Relaxed structures from a DFT study of N on Te's site in ZnTe (F-43m)

They can include metastable forms and reference structures, such as a clean host or a free molecule. Learned potentials proposed many of the starting structures, and made any amorphous part.

A periodic cell (NTe127Zn128, charge -1), relaxed in HSE06:
256
Lattice="-12.2924 12.2924 12.2924 12.2924 -12.2924 12.2924 12.2924 12.2924 -12.2924" pbc="T T T"
Zn 12.68 9.608 -9.608
Zn 9.269 12.298 -9.214
Te 13.806 7.795 -7.795
Te 10.868 10.733 -7.795
Te 7.703 7.697 -7.697
Te 7.696 13.823 -7.689
Zn 6.164 6.158 -6.158
Zn 12.317 6.226 -6.226
Zn 9.299 9.243 -6.226
Zn 6.157 12.296 -6.149
Te 7.687 4.614 -4.615
Te 13.822 4.648 -4.648
Te 4.615 7.679 -4.613
Te 10.77 7.697 -4.63
Te 7.721 10.749 -4.649
Te 4.613 13.834 -4.607
Zn 6.147 3.074 -3.074
Zn 12.296 3.098 -3.098
Zn 18.457 3.061 -3.062
Zn 3.076 6.135 -3.071
Zn 15.369 6.149 -3.084
Zn 9.231 6.158 -3.091
Zn 6.171 9.223 -3.098
Zn 12.305 9.232 -3.088
Zn 3.075 12.296 -3.073
Zn 9.221 12.296 -3.084
Zn 6.134 15.384 -3.061
Zn 3.049 18.518 -2.994
Te 7.67 1.531 -1.531
Te 13.826 1.549 -1.549
Te 19.995 1.522 -1.522
Te 4.604 4.597 -1.531
Te 10.752 4.613 -1.542
Te 16.907 4.607 -1.541
Te 1.537 7.68 -1.536
Te 7.686 7.679 -1.542
Te 13.829 7.683 -1.54
Te 4.622 10.753 -1.549
Te 10.756 10.757 -1.539
Te 1.536 13.832 -1.537
Te 7.68 13.834 -1.541
Te 4.595 16.923 -1.522
Te 1.514 1.424 -1.424
Te 1.559 20.087 -1.425
Zn 6.096 0.005 -0.006
Zn 12.292 0.006 -0.006
Zn 18.453 -0.013 0.013
Zn 3.078 3.023 -0.006
Zn 9.208 3.071 -0.003
Zn 15.369 3.073 -0.002
Zn 0.013 6.132 0.013
Zn 6.144 6.135 -0.003
Zn 12.291 6.147 -0.003
Zn 3.079 9.219 -0.006
Zn 9.22 9.218 -0.003
Zn 6.145 12.296 -0.002
Zn 3.06 15.38 0.012
Zn 0.388 -0.388 0.388
N 1.536 -1.537 1.536
Te 7.659 -1.537 1.536
Te 13.829 -1.536 1.536
Te 19.999 -1.537 1.536
Te -1.424 1.425 1.514
Te 10.753 1.536 1.536
Te 16.905 1.536 1.537
Te 1.536 4.585 1.536
Te 7.644 4.571 1.544
Te 13.829 4.61 1.536
Te -1.536 7.68 1.537
Te 4.609 7.68 1.536
Te 10.743 7.67 1.539
Te 1.537 10.756 1.536
Te 7.683 10.756 1.536
Te -1.536 13.832 1.536
Te 4.609 13.832 1.537
Te 1.536 16.926 1.536
Te 4.497 1.424 1.559
Te -1.425 20.087 1.559
Zn 2.684 -0.388 2.684
Zn 6.066 2.993 3.048
Zn -2.994 18.518 3.048
Zn 6.096 -3.078 3.078
Zn 12.292 -3.078 3.078
Zn 18.453 -3.06 3.06
Zn 9.205 -0.013 3.06
Zn 15.366 0.006 3.078
Zn -0.006 3.023 3.078
Zn 12.289 3.073 3.075
Zn 18.45 3.071 3.076
Zn -3.071 6.135 3.076
Zn 3.06 6.132 3.06
Zn 9.194 6.121 3.069
Zn 15.367 6.147 3.076
Zn -0.006 9.219 3.078
Zn 6.145 9.216 3.075
Zn 12.287 9.214 3.073
Zn -3.072 12.296 3.074
Zn 3.079 12.293 3.078
Zn 9.22 12.294 3.076
Zn 0.013 15.38 3.06
Zn 6.144 15.377 3.076
Zn 3.078 18.489 3.078
Te 4.497 -1.514 4.497
Te 1.559 1.424 4.497
Te 7.67 -4.604 4.604
Te 13.826 -4.622 4.622
Te 10.753 -1.537 4.609
Te 16.905 -1.536 4.609
Te 7.662 1.522 4.595
Te 13.832 1.549 4.622
Te -1.531 4.597 4.604
Te 4.595 4.59 4.595
Te 10.751 4.607 4.613
Te 16.906 4.613 4.615
Te -4.613 7.679 4.615
Te 1.536 7.68 4.609
Te 7.68 7.678 4.613
Te 13.828 7.683 4.612
Te -1.549 10.753 4.622
Te 4.622 10.759 4.622
Te 10.756 10.755 4.612
Te -4.607 13.834 4.613
Te 1.537 13.832 4.609
Te 7.685 13.833 4.615
Te -1.522 16.922 4.595
Te 4.604 16.915 4.604
Zn 6.147 -6.147 6.147
Zn 3.078 -3.078 6.096
Zn 9.208 -3.076 6.144
Zn 15.369 -3.075 6.145
Zn -0.005 0.005 6.096
Zn 6.066 -0.025 6.066
Zn 12.289 0.002 6.145
Zn 3.049 2.994 6.066
Zn -3.074 3.074 6.147
Zn 9.201 3.061 6.134
Zn -0.003 6.135 6.144
Zn 6.134 6.128 6.134
Zn 3.075 9.216 6.145
Zn -0.002 12.296 6.145
Zn -3.061 15.384 6.134
Zn 3.076 15.377 6.144
Zn 12.296 -6.171 6.171
Zn 15.362 3.098 6.171
Zn 12.289 6.149 6.157
Zn -6.158 6.158 6.164
Zn -3.098 9.223 6.171
Zn 9.221 9.216 6.157
Zn -6.149 12.296 6.157
Zn 6.171 12.289 6.171
Te 7.644 -1.529 7.644
Te 1.544 4.571 7.644
Te 7.687 -7.687 7.687
Te 13.822 -7.721 7.721
Te 4.604 -4.604 7.67
Te 10.752 -4.615 7.685
Te 1.536 -1.537 7.658
Te 13.829 -1.536 7.683
Te -1.531 1.531 7.669
Te 4.595 1.522 7.662
Te 10.751 1.54 7.68
Te -4.615 4.615 7.687
Te 7.678 4.605 7.678
Te 13.836 4.648 7.721
Te -7.697 7.697 7.703
Te -1.542 7.679 7.685
Te 4.613 7.678 7.68
Te 10.761 7.688 7.695
Te -4.648 10.749 7.721
Te 1.537 10.756 7.682
Te 7.721 10.763 7.721
Te -7.689 13.823 7.696
Te -1.54 13.834 7.68
Te 4.615 13.833 7.685
Zn 9.231 -6.164 9.231
Zn 6.144 -3.076 9.208
Zn 12.291 -3.076 9.22
Zn 3.06 -0.013 9.204
Zn 9.194 -0.004 9.194
Zn -0.004 3.071 9.208
Zn 6.134 3.061 9.201
Zn 12.289 3.084 9.221
Zn 3.069 6.121 9.194
Zn 9.218 6.145 9.218
Zn -3.091 6.158 9.231
Zn -0.003 9.218 9.22
Zn 6.157 9.216 9.221
Zn -3.084 12.296 9.221
Zn 3.076 12.294 9.22
Zn 12.317 -9.299 9.299
Zn -6.226 9.244 9.299
Zn 12.287 9.214 9.269
Zn -9.214 12.298 9.269
Zn 9.299 12.268 9.299
Te 10.743 -1.533 10.743
Te 1.54 7.67 10.743
Te 10.77 -7.703 10.77
Te 7.685 -4.615 10.752
Te 4.609 -1.537 10.753
Te 1.536 1.536 10.753
Te 7.68 1.54 10.75
Te -1.542 4.613 10.752
Te 4.613 4.607 10.75
Te 10.761 4.623 10.761
Te -4.63 7.697 10.77
Te 7.695 7.688 10.761
Te -1.539 10.757 10.756
Te 4.612 10.755 10.756
Te -7.795 10.733 10.868
Te 10.868 10.778 10.868
Zn 9.299 -9.299 12.317
Zn 6.171 -6.171 12.296
Zn 3.079 -3.079 12.292
Zn 9.22 -3.076 12.29
Zn -0.006 0.006 12.292
Zn 6.145 0.002 12.289
Zn 12.287 0 12.287
Zn -3.098 3.098 12.296
Zn 3.075 3.073 12.289
Zn 9.221 3.084 12.289
Zn -0.003 6.147 12.29
Zn 6.157 6.148 12.289
Zn -6.226 6.226 12.317
Zn 12.287 6.196 12.287
Zn -3.088 9.232 12.305
Zn 3.073 9.214 12.287
Zn 9.269 9.214 12.287
Zn -9.609 9.608 12.68
Te 7.721 -7.721 13.822
Te 4.622 -4.622 13.826
Te 1.536 -1.536 13.829
Te 7.683 -1.536 13.829
Te -1.549 1.549 13.826
Te 4.622 1.549 13.832
Te -4.648 4.649 13.822
Te 1.536 4.61 13.829
Te 7.721 4.648 13.836
Te -1.539 7.683 13.829
Te 4.612 7.683 13.828
Te -7.795 7.795 13.806
Zn 6.145 -3.075 15.368
Zn 3.078 0.006 15.365
Zn -0.002 3.073 15.368
Zn 6.171 3.098 15.361
Zn -3.084 6.149 15.369
Zn 3.076 6.147 15.367
Te 4.609 -1.536 16.905
Te 1.537 1.536 16.905
Te -1.54 4.607 16.907
Te 4.615 4.613 16.906
Zn 3.076 3.071 18.449
Zn 3.06 -3.06 18.453
Zn 0.013 -0.013 18.453
Zn -3.061 3.061 18.456
Te 1.536 -1.537 19.999
Te -1.522 1.522 19.995

A periodic cell (NTe127Zn128, charge -1), relaxed in DD-r2SCAN (12.7% exact exchange):
256
Lattice="-12.2225 12.2225 12.2225 12.2225 -12.2225 12.2225 12.2225 12.2225 -12.2225" pbc="T T T"
Zn 12.607 9.552 -9.552
Zn 9.214 12.228 -9.161
Te 7.658 7.653 -7.653
Te 13.728 7.75 -7.75
Te 10.805 10.673 -7.75
Te 7.651 13.745 -7.645
Zn 12.247 6.19 -6.19
Zn 9.245 9.191 -6.19
Zn 6.129 6.123 -6.123
Zn 6.121 12.226 -6.113
Te 7.643 4.588 -4.588
Te 13.743 4.622 -4.622
Te 4.588 7.635 -4.586
Te 10.708 7.653 -4.603
Te 7.677 10.688 -4.622
Te 4.587 13.755 -4.58
Zn 6.112 3.056 -3.056
Zn 12.226 3.081 -3.081
Zn 3.058 6.1 -3.053
Zn 9.178 6.123 -3.073
Zn 15.281 6.113 -3.066
Zn 6.136 9.171 -3.081
Zn 12.234 9.179 -3.069
Zn 3.057 12.225 -3.055
Zn 9.168 12.226 -3.066
Zn 18.351 3.044 -3.044
Zn 6.099 15.296 -3.044
Zn 3.03 18.413 -2.976
Te 7.626 1.522 -1.522
Te 13.747 1.54 -1.54
Te 19.881 1.514 -1.514
Te 4.577 4.57 -1.522
Te 10.69 4.586 -1.533
Te 16.81 4.581 -1.531
Te 1.528 7.636 -1.527
Te 7.641 7.635 -1.533
Te 13.75 7.639 -1.53
Te 4.596 10.691 -1.54
Te 10.694 10.695 -1.53
Te 1.527 13.753 -1.527
Te 7.636 13.755 -1.531
Te 4.569 16.826 -1.514
Te 1.506 1.417 -1.417
Te 1.549 19.972 -1.417
Zn 6.062 0.005 -0.005
Zn 12.222 0.006 -0.005
Zn 18.347 -0.012 0.012
Zn 3.06 3.007 -0.005
Zn 9.156 3.053 -0.003
Zn 15.28 3.055 -0.002
Zn 0.012 6.097 0.012
Zn 6.108 6.1 -0.003
Zn 12.22 6.112 -0.003
Zn 3.061 9.167 -0.005
Zn 9.167 9.165 -0.003
Zn 6.11 12.225 -0.002
Zn 3.043 15.292 0.012
Zn 0.384 -0.385 0.385
N 1.527 -1.528 1.528
Te 7.616 -1.528 1.528
Te 13.75 -1.528 1.528
Te 19.884 -1.528 1.528
Te -1.418 1.417 1.506
Te 4.472 1.417 1.55
Te 10.692 1.527 1.528
Te 16.808 1.527 1.529
Te 7.6 4.545 1.535
Te 1.527 4.561 1.528
Te 13.75 4.583 1.528
Te -1.528 7.637 1.529
Te 4.583 7.636 1.527
Te 10.681 7.626 1.531
Te 1.527 10.695 1.528
Te 7.638 10.695 1.528
Te -1.528 13.753 1.528
Te 4.583 13.753 1.529
Te 1.527 16.829 1.528
Te -1.418 19.972 1.55
Zn 2.67 -0.385 2.671
Zn 18.347 -3.044 3.044
Zn 9.152 -0.012 3.044
Zn 6.031 2.976 3.031
Zn 3.043 6.097 3.044
Zn 0.012 15.292 3.044
Zn -2.977 18.413 3.031
Zn 6.062 -3.061 3.061
Zn 12.222 -3.061 3.062
Zn 15.278 0.006 3.062
Zn -0.006 3.007 3.061
Zn 12.219 3.055 3.058
Zn 18.344 3.053 3.059
Zn -3.054 6.1 3.059
Zn 9.141 6.086 3.052
Zn 15.279 6.112 3.059
Zn -0.006 9.167 3.061
Zn 6.11 9.164 3.058
Zn 12.216 9.161 3.056
Zn -3.056 12.225 3.058
Zn 3.061 12.222 3.061
Zn 9.167 12.224 3.059
Zn 6.108 15.289 3.059
Zn 3.06 18.382 3.061
Te 4.472 -1.506 4.473
Te 1.549 1.417 4.473
Te 7.626 -4.578 4.578
Te 13.747 -4.596 4.597
Te 10.692 -1.528 4.584
Te 16.808 -1.527 4.584
Te 7.619 1.514 4.57
Te 13.753 1.541 4.597
Te -1.523 4.571 4.578
Te 4.569 4.564 4.57
Te 10.689 4.581 4.588
Te 16.809 4.586 4.589
Te -4.587 7.635 4.589
Te 1.527 7.637 4.583
Te 7.636 7.634 4.587
Te 13.749 7.639 4.586
Te -1.541 10.691 4.596
Te 4.596 10.698 4.596
Te 10.694 10.694 4.586
Te -4.581 13.755 4.588
Te 1.528 13.753 4.584
Te 7.641 13.754 4.589
Te -1.515 16.825 4.57
Te 4.577 16.819 4.578
Zn 6.031 -0.025 6.032
Zn 3.03 2.976 6.032
Zn 6.111 -6.112 6.112
Zn 12.226 -6.137 6.137
Zn 3.06 -3.061 6.063
Zn 9.156 -3.059 6.109
Zn 15.281 -3.058 6.111
Zn -0.006 0.005 6.063
Zn 12.219 0.002 6.111
Zn 9.148 3.044 6.1
Zn -3.057 3.057 6.112
Zn 15.274 3.081 6.137
Zn -6.124 6.123 6.129
Zn -0.004 6.1 6.109
Zn 6.099 6.093 6.1
Zn 12.219 6.113 6.122
Zn -3.081 9.171 6.137
Zn 3.057 9.164 6.111
Zn 9.169 9.163 6.122
Zn -6.114 12.226 6.122
Zn -0.002 12.225 6.111
Zn 6.136 12.218 6.137
Zn -3.045 15.296 6.1
Zn 3.058 15.289 6.109
Te 7.643 -7.644 7.644
Te 4.577 -4.578 7.627
Te 10.69 -4.589 7.642
Te 1.527 -1.528 7.617
Te 7.6 -1.521 7.601
Te 13.75 -1.528 7.639
Te -1.523 1.522 7.627
Te 4.569 1.514 7.62
Te 10.689 1.532 7.637
Te 1.534 4.545 7.601
Te -4.589 4.588 7.644
Te 7.634 4.579 7.635
Te -1.534 7.635 7.642
Te 4.587 7.634 7.636
Te 1.527 10.694 7.639
Te -1.532 13.755 7.637
Te 4.588 13.754 7.642
Te 13.743 -7.678 7.678
Te 13.757 4.622 7.678
Te 10.7 7.645 7.652
Te -7.654 7.653 7.659
Te -4.623 10.688 7.678
Te 7.677 10.701 7.678
Te -7.646 13.744 7.652
Zn 9.141 -0.004 9.142
Zn 6.099 3.044 9.149
Zn 3.051 6.086 9.142
Zn 12.247 -9.246 9.246
Zn 9.178 -6.129 9.179
Zn 6.108 -3.059 9.156
Zn 12.22 -3.059 9.168
Zn 3.043 -0.012 9.153
Zn -0.004 3.053 9.156
Zn 12.219 3.066 9.169
Zn -3.074 6.123 9.179
Zn 9.165 6.11 9.166
Zn -6.191 9.191 9.246
Zn -0.003 9.165 9.168
Zn 6.121 9.163 9.169
Zn 12.217 9.162 9.215
Zn -9.162 12.227 9.215
Zn -3.067 12.226 9.169
Zn 3.058 12.224 9.168
Zn 9.245 12.198 9.246
Te 10.708 -7.659 10.709
Te 7.641 -4.589 10.691
Te 4.583 -1.528 10.693
Te 10.681 -1.525 10.682
Te 1.527 1.528 10.693
Te 7.636 1.532 10.69
Te -1.534 4.586 10.691
Te 4.587 4.581 10.69
Te 10.7 4.596 10.701
Te 1.53 7.626 10.682
Te 7.651 7.645 10.701
Te -4.604 7.653 10.709
Te -1.531 10.695 10.695
Te 4.585 10.694 10.695
Te -7.751 10.673 10.806
Te 10.805 10.716 10.806
Zn 9.245 -9.246 12.247
Zn 6.136 -6.137 12.226
Zn 3.061 -3.061 12.223
Zn 9.167 -3.059 12.221
Zn -0.006 0.006 12.223
Zn 6.11 0.002 12.22
Zn 12.216 0 12.217
Zn -3.081 3.081 12.227
Zn 3.057 3.055 12.22
Zn 9.169 3.066 12.22
Zn -0.004 6.112 12.221
Zn 6.121 6.113 12.22
Zn -6.191 6.19 12.248
Zn 12.217 6.159 12.218
Zn -3.07 9.179 12.235
Zn 3.055 9.161 12.217
Zn 9.214 9.161 12.218
Zn -9.553 9.552 12.608
Te 7.677 -7.678 13.743
Te 4.596 -4.596 13.747
Te -1.541 1.541 13.747
Te -4.623 4.622 13.744
Te -7.751 7.75 13.729
Te 1.527 -1.528 13.751
Te 7.638 -1.528 13.751
Te 4.596 1.54 13.754
Te 1.527 4.583 13.751
Te 7.677 4.622 13.758
Te -1.531 7.639 13.751
Te 4.585 7.639 13.75
Zn 6.11 -3.058 15.281
Zn 3.061 0.006 15.278
Zn -0.003 3.055 15.281
Zn 6.136 3.081 15.275
Zn -3.067 6.114 15.282
Zn 3.058 6.112 15.28
Te 4.583 -1.527 16.809
Te 1.528 1.527 16.809
Te -1.532 4.581 16.811
Te 4.588 4.586 16.81
Zn 3.043 -3.044 18.348
Zn 0.012 -0.012 18.348
Zn 3.058 3.053 18.345
Zn -3.045 3.044 18.352
Te 1.527 -1.528 19.885
Te -1.514 1.514 19.882

A periodic cell (NTe127Zn128, charge -1), relaxed in r2SCAN:
256
Lattice="-12.2279 12.2279 12.2279 12.2279 -12.2279 12.2279 12.2279 12.2279 -12.2279" pbc="T T T"
Zn 12.612 9.555 -9.555
Zn 9.218 12.233 -9.165
Te 13.734 7.753 -7.753
Te 10.81 10.677 -7.753
Te 7.661 7.656 -7.656
Te 7.655 13.751 -7.648
Zn 12.252 6.192 -6.192
Zn 9.249 9.195 -6.192
Zn 6.131 6.125 -6.125
Zn 6.124 12.231 -6.116
Te 7.646 4.59 -4.59
Te 13.749 4.624 -4.624
Te 4.59 7.639 -4.588
Te 10.713 7.656 -4.605
Te 7.681 10.693 -4.624
Te 4.589 13.761 -4.582
Zn 6.114 3.058 -3.058
Zn 12.231 3.082 -3.082
Zn 3.06 6.103 -3.054
Zn 9.182 6.125 -3.074
Zn 15.288 6.116 -3.067
Zn 6.139 9.175 -3.082
Zn 12.24 9.183 -3.071
Zn 3.058 12.231 -3.056
Zn 9.173 12.231 -3.067
Zn 18.359 3.045 -3.045
Zn 6.102 15.302 -3.045
Zn 3.032 18.42 -2.978
Te 7.629 1.522 -1.522
Te 13.753 1.541 -1.541
Te 19.889 1.514 -1.514
Te 4.579 4.572 -1.522
Te 10.695 4.588 -1.533
Te 16.818 4.583 -1.532
Te 1.528 7.64 -1.528
Te 7.645 7.639 -1.533
Te 13.756 7.643 -1.531
Te 4.598 10.696 -1.541
Te 10.699 10.7 -1.531
Te 1.527 13.759 -1.528
Te 7.639 13.761 -1.532
Te 4.571 16.833 -1.514
Te 1.506 1.417 -1.417
Te 1.55 19.981 -1.417
Zn 6.065 0.005 -0.005
Zn 12.228 0.006 -0.005
Zn 18.355 -0.012 0.013
Zn 3.062 3.009 -0.005
Zn 9.16 3.054 -0.003
Zn 15.287 3.056 -0.001
Zn 0.012 6.1 0.012
Zn 6.111 6.103 -0.003
Zn 12.226 6.114 -0.003
Zn 3.062 9.171 -0.005
Zn 9.171 9.169 -0.003
Zn 6.113 12.231 -0.001
Zn 3.044 15.299 0.013
Zn 0.384 -0.385 0.385
N 1.528 -1.529 1.529
Te 7.619 -1.529 1.529
Te 13.756 -1.529 1.529
Te 19.893 -1.529 1.529
Te -1.418 1.417 1.507
Te 10.696 1.528 1.528
Te 16.815 1.528 1.529
Te 7.603 4.547 1.536
Te 1.528 4.562 1.529
Te 13.756 4.585 1.529
Te -1.529 7.64 1.529
Te 4.585 7.64 1.528
Te 10.686 7.629 1.532
Te 1.528 10.699 1.529
Te 7.642 10.699 1.529
Te -1.529 13.759 1.528
Te 4.585 13.759 1.529
Te 1.528 16.837 1.529
Te 4.474 1.417 1.551
Te -1.418 19.981 1.551
Zn 2.672 -0.385 2.673
Zn 18.355 -3.045 3.045
Zn 9.156 -0.012 3.045
Zn 6.035 2.978 3.033
Zn 3.044 6.1 3.045
Zn 0.012 15.299 3.045
Zn -2.979 18.42 3.033
Zn 6.065 -3.062 3.063
Zn 12.228 -3.063 3.063
Zn 15.284 0.006 3.063
Zn -0.006 3.009 3.063
Zn 12.224 3.056 3.059
Zn 18.352 3.055 3.061
Zn -3.055 6.103 3.061
Zn 9.145 6.089 3.053
Zn 15.286 6.114 3.06
Zn -0.006 9.171 3.063
Zn 6.113 9.168 3.059
Zn 12.222 9.165 3.057
Zn -3.057 12.231 3.059
Zn 3.062 12.228 3.063
Zn 9.171 12.23 3.06
Zn 6.111 15.295 3.061
Zn 3.062 18.39 3.063
Te 4.474 -1.507 4.475
Te 1.55 1.417 4.475
Te 7.629 -4.58 4.58
Te 13.753 -4.598 4.599
Te 10.696 -1.529 4.586
Te 16.815 -1.528 4.585
Te 7.622 1.514 4.572
Te 13.759 1.541 4.599
Te -1.523 4.573 4.58
Te 4.571 4.566 4.572
Te 10.694 4.583 4.589
Te 16.817 4.588 4.591
Te -4.589 7.639 4.591
Te 1.527 7.64 4.585
Te 7.639 7.637 4.589
Te 13.755 7.642 4.588
Te -1.542 10.696 4.599
Te 4.598 10.702 4.599
Te 10.699 10.699 4.588
Te -4.583 13.761 4.589
Te 1.528 13.759 4.585
Te 7.645 13.76 4.591
Te -1.515 16.833 4.572
Te 4.579 16.826 4.58
Zn 6.035 -0.025 6.036
Zn 3.032 2.978 6.036
Zn 6.114 -6.115 6.115
Zn 12.231 -6.139 6.139
Zn 3.062 -3.062 6.066
Zn 9.16 -3.06 6.112
Zn 15.287 -3.059 6.114
Zn -0.006 0.005 6.066
Zn 12.224 0.002 6.114
Zn 9.153 3.045 6.103
Zn -3.058 3.058 6.115
Zn 15.28 3.082 6.139
Zn -6.126 6.125 6.132
Zn -0.004 6.103 6.112
Zn 6.102 6.096 6.103
Zn 12.224 6.116 6.125
Zn -3.083 9.175 6.139
Zn 3.058 9.168 6.114
Zn 9.173 9.167 6.125
Zn -6.117 12.231 6.125
Zn -0.002 12.231 6.114
Zn 6.139 12.224 6.139
Zn -3.046 15.302 6.103
Zn 3.06 15.295 6.112
Te 7.646 -7.647 7.647
Te 4.579 -4.58 7.63
Te 10.695 -4.591 7.645
Te 1.528 -1.529 7.62
Te 7.603 -1.522 7.604
Te 13.756 -1.529 7.643
Te -1.523 1.523 7.63
Te 4.571 1.515 7.623
Te 10.694 1.532 7.64
Te 1.535 4.547 7.604
Te -4.59 4.59 7.647
Te 7.637 4.581 7.638
Te -1.534 7.639 7.646
Te 4.589 7.637 7.64
Te 1.528 10.699 7.643
Te -1.533 13.761 7.64
Te 4.59 13.76 7.645
Te 13.749 -7.681 7.681
Te 13.763 4.624 7.681
Te 10.705 7.648 7.655
Te -7.657 7.656 7.662
Te -4.625 10.693 7.681
Te 7.68 10.706 7.681
Te -7.649 13.75 7.656
Zn 9.145 -0.004 9.146
Zn 3.052 6.089 9.146
Zn 12.252 -9.25 9.25
Zn 9.182 -6.132 9.183
Zn 6.111 -3.06 9.161
Zn 12.226 -3.06 9.172
Zn 3.044 -0.012 9.157
Zn 6.102 3.045 9.154
Zn -0.004 3.055 9.161
Zn 12.224 3.067 9.174
Zn -3.075 6.125 9.183
Zn 9.169 6.113 9.17
Zn -6.193 9.195 9.25
Zn -0.003 9.169 9.172
Zn 6.124 9.167 9.174
Zn 12.222 9.165 9.219
Zn -9.166 12.233 9.219
Zn -3.068 12.231 9.174
Zn 3.059 12.229 9.172
Zn 9.249 12.203 9.25
Te 10.713 -7.662 10.713
Te 7.645 -4.591 10.696
Te 4.585 -1.529 10.697
Te 10.686 -1.525 10.687
Te 1.527 1.528 10.697
Te 7.639 1.532 10.695
Te -1.534 4.588 10.696
Te 4.589 4.583 10.695
Te 10.705 4.598 10.706
Te 1.531 7.63 10.687
Te 7.655 7.648 10.706
Te -4.606 7.656 10.714
Te -1.532 10.7 10.7
Te 4.587 10.699 10.7
Te -7.754 10.677 10.811
Te 10.81 10.721 10.811
Zn 6.139 -6.139 12.232
Zn 3.062 -3.063 12.228
Zn 9.171 -3.06 12.226
Zn -0.006 0.006 12.228
Zn 6.113 0.002 12.225
Zn 12.222 0 12.222
Zn -3.083 3.082 12.232
Zn 3.058 3.056 12.225
Zn 9.173 3.067 12.225
Zn -0.004 6.115 12.227
Zn 6.124 6.116 12.225
Zn 12.222 6.162 12.223
Zn -3.071 9.183 12.241
Zn 3.056 9.165 12.223
Zn 9.218 9.165 12.223
Zn 9.249 -9.25 12.253
Zn -6.193 6.193 12.253
Zn -9.556 9.555 12.613
Te 7.681 -7.681 13.75
Te -4.625 4.624 13.75
Te -7.754 7.753 13.735
Te 4.598 -4.598 13.754
Te 1.528 -1.529 13.757
Te 7.642 -1.529 13.757
Te -1.542 1.541 13.754
Te 4.598 1.541 13.76
Te 1.528 4.585 13.757
Te 7.68 4.624 13.763
Te -1.532 7.643 13.757
Te 4.587 7.643 13.756
Zn 6.113 -3.059 15.288
Zn 3.062 0.006 15.285
Zn -0.002 3.056 15.288
Zn 6.139 3.082 15.281
Zn -3.068 6.116 15.289
Zn 3.059 6.114 15.287
Te 4.585 -1.528 16.816
Te 1.528 1.528 16.816
Te -1.533 4.583 16.819
Te 4.59 4.588 16.817
Zn 3.044 -3.045 18.356
Zn 0.012 -0.013 18.356
Zn -3.046 3.045 18.36
Zn 3.06 3.055 18.353
Te 1.528 -1.529 19.894
Te -1.515 1.514 19.89
